When the (0001) Sc5Hg2B8 surface (space group P-3m1) is calculated with r²SCAN, the specific surface energy is 0.7 J/m2.
When CuHgBe2GaTe5 (space group C2) is calculated with r²SCAN+rVV10, the net spin moment is 0.0 μ_B/atom.